Simulation summary

When an O atom (bonded to 3 In; 3.75 Å from the defect) at interstitial H (charge -1; as a hydroxyl; nearest metals Zn at 2.4 Å, Zn at 2.5 Å, Zn at 2.5 Å, Zn at 2.5 Å and In at 3.1 Å) in amorphous In-Zn oxide (In:Zn = 1:2) is calculated with HSE06 on r2SCAN geometries (remark: such values missed their lab check; a learned potential made the glass; it may ionize in a larger cell; metals trap two of the electrons, and in HSE06 such forms are almost never as stable as charge +1; includes a lasting rearrangement of the glass), the ¹⁷O quadrupolar coupling constant C_Q is 3.52 MHz.
When an O atom (bonded to 1 In, 1 Ga and 2 Zn; 3.39 Å from the defect) at an O vacancy holding two H (charge +2; as one H on metal and a hydroxyl; the missing O was bonded to 4 Zn; nearest metals Zn at 1.9 Å, Zn at 1.9 Å, Zn at 2.0 Å, Zn at 2.0 Å and Ga at 3.6 Å) in amorphous indium gallium zinc oxide with an atomic ratio of In:Ga:Zn = 5:1:6 is calculated with LAK on r2SCAN geometries (remark: such values missed their lab check; a learned potential made the glass), the ¹⁷O quadrupolar coupling constant C_Q is -1.36 MHz.
We ran HSE06 on r2SCAN geometries on an O atom (bonded to 1 In and 2 Ga; 2.96 Å from the defect) at an O vacancy holding two H (charge +2; as one H on metal and a hydroxyl; the missing O was bonded to 2 In and 1 Ga; nearest metals Ga at 1.9 Å, In at 2.7 Å, Ga at 3.0 Å, Ga at 3.2 Å and In at 3.4 Å) in amorphous In-Ga oxide (In:Ga = 1:2) (remark: such values missed their lab check; a learned potential made the glass) and found that its ¹⁷O quadrupolar coupling constant C_Q is 5.92 MHz.
We ran LAK on r2SCAN geometries on an O atom (bonded to 1 In and 2 Ga; 3.68 Å from the defect) at an O vacancy (charge +2; the missing O was bonded to 2 In and 1 Ga; nearest metals In at 2.3 Å, Ga at 2.7 Å, In at 2.8 Å, Ga at 3.1 Å and Ga at 3.3 Å) in amorphous indium gallium zinc oxide with an atomic ratio of In:Ga:Zn = 1:4:1 (remark: such values missed their lab check; a learned potential made the glass) and found that its ¹⁷O quadrupolar coupling constant C_Q is 4.58 MHz.
We ran HSE06 on r2SCAN geometries on an O atom (bonded to 2 In and 1 Zn; 3.93 Å from the defect) at an O vacancy with one H 2.2 Å away (charge -1; as H on metal; the missing O was bonded to 2 In and 1 Ga; the metals nearest to the vacant site are In at 1.4 Å, In at 1.9 Å, Ga at 2.9 Å, Zn at 3.0 Å and Ga at 3.1 Å) in amorphous InGaZnO4 of low density (5.53 g/cm³) (remark: such values missed their lab check; a learned potential made the glass; it may ionize in a larger cell; metals trap two of the electrons, and in HSE06 such forms are almost never as stable as charge +1) and found that its ¹⁷O quadrupolar coupling constant C_Q is 4.30 MHz.
We ran r2SCAN on an O atom (bonded to 2 In and 2 Ga; 3.64 Å from the defect) at an O vacancy (charge 0; the missing O was bonded to 1 In and 2 Ga; nearest metals In at 1.8 Å, Ga at 1.8 Å, Ga at 2.7 Å, Ga at 3.0 Å and In at 3.6 Å) in a-In-Ga-O (cation ratio In:Ga = 2:1) (remark: such values missed their lab check; a learned potential made the glass; the structure isn't a minimum in HSE06; it may ionize in a larger cell) and found that its ¹⁷O quadrupolar coupling constant C_Q is 1.54 MHz and its EFG tensor asymmetry is 0.28.
We ran HSE06 on r2SCAN geometries on an O atom (bonded to 3 In at 2.02 to 2.12 Å) in In2O3 in the amorphous state (quenched structure 7, no defects) (remark: such values missed their lab check; a learned potential made the glass) and found that its ¹⁷O quadrupolar coupling constant C_Q is 5.63 MHz.
When an O atom (bonded to 1 In and 2 Ga; 3.01 Å from the defect) at an O vacancy holding one H (charge +1; as H on metal; the missing O was bonded to 1 In, 1 Ga and 1 Zn; nearest metals Zn at 2.0 Å, Ga at 2.0 Å, In at 2.9 Å, Ga at 3.1 Å and Ga at 3.2 Å) in amorphous In-Ga-Zn oxide (In:Ga:Zn = 1:2:1) is calculated with HSE06 on r2SCAN geometries (remark: such values missed their lab check; a learned potential made the glass), the ¹⁷O quadrupolar coupling constant C_Q is 6.27 MHz.
We ran HSE06 on r2SCAN geometries on an O atom (bonded to 1 In and 3 Zn; 2.53 Å from the defect) at an O vacancy (charge 0; the missing O was bonded to 2 In and 2 Zn; nearest metals Zn at 1.4 Å, In at 1.8 Å, Zn at 1.9 Å, In at 2.5 Å and In at 3.5 Å) in amorphous indium gallium zinc oxide with an atomic ratio of In:Ga:Zn = 2:1:3 (remark: such values missed their lab check; a learned potential made the glass) and found that its ¹⁷O quadrupolar coupling constant C_Q is -1.29 MHz.
We ran r2SCAN on an O atom (neighbours In at 2.13 Å (which has 6 O), In at 2.24 Å (5 O), In at 2.25 Å (5 O), In at 2.31 Å (5 O); 2.89 Å from the defect) at an O vacancy holding two H (charge 0; as two H on metals; the missing O was bonded to 3 In; nearest metals In at 2.0 Å, In at 2.1 Å, In at 2.2 Å, In at 3.3 Å and Zn at 3.3 Å) in a-In-Zn-O (cation ratio In:Zn = 5:1) (remark: such values missed their lab check; a learned potential made the glass) and found that its ¹⁷O quadrupolar coupling constant C_Q is -2.59 MHz and its EFG tensor asymmetry is 0.51.
When an O atom (bonded to 3 Ga; 2.43 Å from the defect) at an O vacancy with one H 3.2 Å away (charge -1; as H on metal; the missing O was bonded to 3 Ga; the metals nearest to the vacant site are Ga at 1.6 Å, In at 1.8 Å, Ga at 2.1 Å, Ga at 3.1 Å and Ga at 3.4 Å) in amorphous In-Ga oxide (In:Ga = 1:5) is calculated with HSE06 on r2SCAN geometries (remark: such values missed their lab check; a learned potential made the glass; metals trap two of the electrons, and in HSE06 such forms are almost never as stable as charge +1), the ¹⁷O quadrupolar coupling constant C_Q is 6.66 MHz.
When an O atom (bonded to 3 In and 1 Ga at 1.85 to 2.31 Å) in amorphous In-Ga-Zn oxide (In:Ga:Zn = 10:1:1) (defect-free, quenched sample 5) is calculated with r2SCAN (remark: such values missed their lab check; a learned potential made the glass), the ¹⁷O quadrupolar coupling constant C_Q is -2.85 MHz and the EFG tensor asymmetry is 0.20.
We ran r2SCAN on an O atom (bonded to 2 In and 1 Ga; 2.88 Å from the defect) at interstitial H (charge -1; as H on metal; nearest metals Zn at 1.8 Å, In at 1.9 Å, Ga at 2.6 Å, Ga at 3.0 Å and In at 3.0 Å) in amorphous In-Ga-Zn oxide (In:Ga:Zn = 3:2:1) (remark: such values missed their lab check; a learned potential made the glass; usually not the lowest form at this charge) and found that its ¹⁷O quadrupolar coupling constant C_Q is 4.88 MHz and its EFG tensor asymmetry is 0.41.
We ran r2SCAN on an O atom (bonded to 2 Ga and 2 Zn; 3.73 Å from the defect) at an O vacancy holding one H (charge -1; as H on metal; the missing O was bonded to 1 Ga and 3 Zn; nearest metals Zn at 1.7 Å, Zn at 1.9 Å, Ga at 2.2 Å, Zn at 2.6 Å and Ga at 3.2 Å) in a-Ga-Zn-O (cation ratio Ga:Zn = 1:1) (remark: such values missed their lab check; a learned potential made the glass; metals trap two of the electrons) and found that its ¹⁷O quadrupolar coupling constant C_Q is 2.36 MHz and its EFG tensor asymmetry is 0.89.
When an O atom (bonded to 3 Ga; 2.53 Å from the defect) at an O vacancy holding one H (charge -1; as H on metal; the missing O was bonded to 3 Ga; nearest metals Ga at 1.6 Å, Ga at 1.9 Å, Ga at 2.1 Å, Ga at 3.2 Å and Ga at 3.4 Å) in Ga2O3 in the amorphous state is calculated with HSE06 on r2SCAN geometries (remark: such values missed their lab check; a learned potential made the glass; metals trap two of the electrons), the ¹⁷O quadrupolar coupling constant C_Q is 6.79 MHz.
We ran r2SCAN on an O atom (bonded to 2 In, 1 Ga and 1 Zn; 3.98 Å from the defect) at interstitial H (charge +1; as a hydroxyl; nearest metals Ga at 2.4 Å, In at 2.6 Å, Ga at 2.6 Å, In at 2.9 Å and In at 2.9 Å) in amorphous indium gallium zinc oxide with an atomic ratio of In:Ga:Zn = 3:1:1 (remark: such values missed their lab check; a learned potential made the glass) and found that its ¹⁷O quadrupolar coupling constant C_Q is -2.18 MHz and its EFG tensor asymmetry is 0.47.
When an O atom (bonded to 1 In, 2 Ga and 1 Zn; 3.09 Å from the defect) at interstitial H (charge -1; as H on metal; nearest metals Ga at 1.7 Å, Zn at 2.2 Å, In at 2.2 Å, Zn at 2.8 Å and In at 3.1 Å) in amorphous indium gallium zinc oxide with an atomic ratio of In:Ga:Zn = 1:1:2 is calculated with r2SCAN (remark: such values missed their lab check; a learned potential made the glass; usually not the lowest form at this charge), the ¹⁷O quadrupolar coupling constant C_Q is 1.29 MHz and the EFG tensor asymmetry is 0.74.
When an O atom (neighbours In at 2.03 Å (which has 4 O), Zn at 2.07 Å (5 O), In at 2.08 Å (5 O); 2.81 Å from the defect) at an O vacancy (charge 0; the missing O was bonded to 4 In; nearest metals In at 2.0 Å, In at 2.1 Å, In at 2.5 Å, In at 2.7 Å and Ga at 3.4 Å) in amorphous indium gallium zinc oxide with an atomic ratio of In:Ga:Zn = 4:1:1 is calculated with LAK on r2SCAN geometries (remark: such values missed their lab check; a learned potential made the glass), the ¹⁷O quadrupolar coupling constant C_Q is 5.57 MHz and the EFG tensor asymmetry is 0.50.
When an O atom (bonded to 3 Ga; 3.72 Å from the defect) at an O vacancy (charge +2; the missing O was bonded to 2 Ga and 1 Zn; nearest metals Ga at 2.3 Å, Zn at 2.3 Å, Ga at 2.4 Å, Ga at 3.1 Å and Ga at 3.4 Å) in a-Ga-Zn-O (cation ratio Ga:Zn = 2:1) is calculated with r2SCAN (remark: such values missed their lab check; a learned potential made the glass), the ¹⁷O quadrupolar coupling constant C_Q is 5.94 MHz and the EFG tensor asymmetry is 0.33.
When an O atom (bonded to 2 Ga and 1 Zn; 3.77 Å from the defect) at interstitial H (charge -1; as H on metal; nearest metals Ga at 1.6 Å, Ga at 2.3 Å, Ga at 2.5 Å, Ga at 2.7 Å and Ga at 3.0 Å) in amorphous In-Ga-Zn oxide (In:Ga:Zn = 2:3:1) is calculated with HSE06 on r2SCAN geometries (remark: such values missed their lab check; a learned potential made the glass; usually not the lowest form at this charge), the ¹⁷O quadrupolar coupling constant C_Q is 6.21 MHz.
We ran r2SCAN on an O atom (bonded to 2 Ga and 1 Zn at 1.83 to 1.93 Å) in amorphous indium gallium zinc oxide with an atomic ratio of In:Ga:Zn = 1:3:6 (quenched structure 5, no defects) (remark: such values missed their lab check; a learned potential made the glass) and found that its ¹⁷O quadrupolar coupling constant C_Q is 4.74 MHz and its EFG tensor asymmetry is 0.62.
We ran HSE06 on r2SCAN geometries on an O atom (bonded to 2 Ga and 1 Zn at 1.83 to 1.92 Å) in a-Ga-Zn-O (cation ratio Ga:Zn = 5:1) (quenched structure 8, no defects) (remark: such values missed their lab check; a learned potential made the glass) and found that its ¹⁷O quadrupolar coupling constant C_Q is 5.60 MHz.
We ran r2SCAN on an O atom (bonded to 2 In and 1 Zn; to 2 In and 2 Zn without the defect; 2.54 Å from the defect) at an O vacancy holding one H (charge +1; as H on metal; the missing O was bonded to 3 In and 1 Zn; nearest metals Zn at 2.0 Å, In at 2.1 Å, In at 2.2 Å, In at 2.8 Å and In at 3.5 Å) in a-In-Zn-O (cation ratio In:Zn = 2:1) (remark: such values missed their lab check; a learned potential made the glass) and found that its ¹⁷O quadrupolar coupling constant C_Q is 4.88 MHz and its EFG tensor asymmetry is 0.48.
When an O atom (bonded to 2 Ga and 1 Zn; 2.88 Å from the defect) at an O vacancy holding one H (charge +1; as H on metal; the missing O was bonded to 2 Ga and 1 Zn; nearest metals Ga at 1.9 Å, Ga at 2.0 Å, Zn at 2.6 Å, Zn at 3.0 Å and Zn at 3.4 Å) in a-Ga-Zn-O (cation ratio Ga:Zn = 1:5) is calculated with r2SCAN (remark: such values missed their lab check; a learned potential made the glass), the ¹⁷O quadrupolar coupling constant C_Q is -4.03 MHz and the EFG tensor asymmetry is 0.43.
When an O atom (bonded to 2 In and 3 Zn; 3.03 Å from the defect) at interstitial H (charge -1; as H on metal; nearest metals In at 1.8 Å, Zn at 2.7 Å, In at 2.8 Å, Zn at 2.9 Å and Zn at 2.9 Å) in a-In-Zn-O (cation ratio In:Zn = 1:5) is calculated with HSE06 on r2SCAN geometries (remark: such values missed their lab check; a learned potential made the glass; usually not the lowest form at this charge; includes a lasting rearrangement of the glass), the ¹⁷O quadrupolar coupling constant C_Q is -1.31 MHz.
We ran HSE06 on r2SCAN geometries on an O atom (bonded to 1 In, 1 Ga and 2 Zn; to 1 Ga and 3 Zn without the defect; 2.77 Å from the defect) at interstitial H (charge -1; as H on metal; nearest metals Zn at 1.6 Å, Zn at 1.7 Å, Ga at 3.0 Å, Ga at 3.1 Å and Zn at 3.6 Å) in amorphous In-Ga-Zn oxide (In:Ga:Zn = 1:1:4) (remark: such values missed their lab check; a learned potential made the glass; usually not the lowest form at this charge) and found that its ¹⁷O quadrupolar coupling constant C_Q is -3.34 MHz.
We ran r2SCAN on an O atom (bonded to 2 In and 1 Ga; 3.78 Å from the defect) at interstitial H (charge -1; as a hydroxyl; nearest metals Ga at 2.3 Å, Ga at 2.6 Å, In at 2.6 Å, Ga at 2.6 Å and In at 2.7 Å) in amorphous In-Ga oxide (In:Ga = 1:1) (remark: such values missed their lab check; a learned potential made the glass; metals trap two of the electrons, and in HSE06 such forms are almost never as stable as charge +1; includes a lasting rearrangement of the glass) and found that its ¹⁷O quadrupolar coupling constant C_Q is 5.10 MHz and its EFG tensor asymmetry is 0.34.
When an O atom (bonded to 1 Ga and 2 Zn; 3.74 Å from the defect) at an O vacancy holding two H (charge +2; as one H on metal and a hydroxyl; the missing O was bonded to 1 Ga and 3 Zn; nearest metals Ga at 1.7 Å, Zn at 2.1 Å, Zn at 2.3 Å, Zn at 2.9 Å and Ga at 3.4 Å) in a-Ga-Zn-O (cation ratio Ga:Zn = 1:2) is calculated with r2SCAN (remark: such values missed their lab check; a learned potential made the glass), the ¹⁷O quadrupolar coupling constant C_Q is 4.55 MHz and the EFG tensor asymmetry is 0.34.
We ran HSE06 on r2SCAN geometries on an O atom (bonded to 1 In and 2 Ga; 3.02 Å from the defect) at interstitial H (charge +1; as a hydroxyl; nearest metals Zn at 2.3 Å, Zn at 2.5 Å, Zn at 2.8 Å, Ga at 3.1 Å and Zn at 3.1 Å) in amorphous indium gallium zinc oxide with an atomic ratio of In:Ga:Zn = 3:1:2 (remark: such values missed their lab check; a learned potential made the glass) and found that its ¹⁷O quadrupolar coupling constant C_Q is 5.56 MHz.